| compound | system | functional | remark | result |
|---|---|---|---|---|
| 3-atom Mn cluster on the bare RuO2(110) surface | most favorable lying-down configuration | PBEsol | the slab's magnetism may be an artefact | shortest Mn-Mn distance within the cluster 2.49 Å; shortest distance to a surface O atom 1.84 Å; net Bader charge on the cluster 2.54 e; net Hirshfeld spin moment on the cluster 3.2 μB; adhesion energy against the free cluster frozen in this shape (positive if bound) 9.86 eV |
| 4-atom Mn cluster on the bare TaC(100) surface | lowest-energy non-flat-lying structure | r2SCAN+rVV10 | - | shortest Mn-Mn distance within the cluster 2.49 Å; shortest distance to a surface C atom 1.91 Å; net Bader charge on the cluster 0.55 e; net Hirshfeld spin moment on the cluster 1.4 μB; adhesion energy against the free cluster frozen in this shape (positive if bound) 6.59 eV |
| a 5-atom Mn cluster on Ru(0001), with a full layer of H in fcc hollows | lowest flat-lying form | r2SCAN+rVV10 | - | shortest Mn-Mn distance within the cluster 2.61 Å; shortest distance to a surface H atom 1.95 Å; net Bader charge on the cluster 2.64 e; net Hirshfeld spin moment on the cluster 4.0 μB; adhesion energy against the free cluster frozen in this shape (positive if bound) 10.37 eV |
| Mn_5 on α-cristobalite SiO2(101) with 4.9 F/nm² | lowest-energy non-flat-lying structure | r2SCAN+rVV10 | - | shortest Mn-Mn distance within the cluster 2.55 Å; shortest distance to a surface F atom 2.05 Å; net Bader charge on the cluster 1.22 e; net Hirshfeld spin moment on the cluster 5.2 μB; adhesion energy against the free cluster frozen in this shape (positive if bound) 1.40 eV |
| Mn_6 on bare CoSi2(111) terminated by a Si-Co-Si trilayer | most favorable lying-down configuration | r2SCAN+rVV10 | the flat form isn't level | shortest Mn-Mn distance within the cluster 2.64 Å; shortest distance to a surface Si atom 2.40 Å; net Bader charge on the cluster 2.76 e; net Hirshfeld spin moment on the cluster 6.9 μB; adhesion energy against the free cluster frozen in this shape (positive if bound) 18.08 eV |
| 6-atom Mn cluster on β-Si3N4(10-10) with 4.5 NH2 and 4.5 NH per nm² | lowest-energy non-flat-lying structure | r2SCAN+rVV10 | its magnetic state differs between methods | shortest Mn-Mn distance within the cluster 2.55 Å; shortest distance to a surface N atom 2.18 Å; net Bader charge on the cluster 0.18 e; net Hirshfeld spin moment on the cluster 17.4 μB; adhesion energy against the free cluster frozen in this shape (positive if bound) 3.27 eV |
| a 4-atom Mn cluster on bare C54-TiSi2(001) | lowest heaped or upright form | r2SCAN+rVV10 | the thin slab distorts; the surface is metastable, as it has a lower form | shortest Mn-Mn distance within the cluster 2.50 Å; shortest distance to a surface Si atom 2.35 Å; net Bader charge on the cluster 0.23 e; net Hirshfeld spin moment on the cluster 1.4 μB; adhesion energy against the free cluster frozen in this shape (positive if bound) 6.99 eV |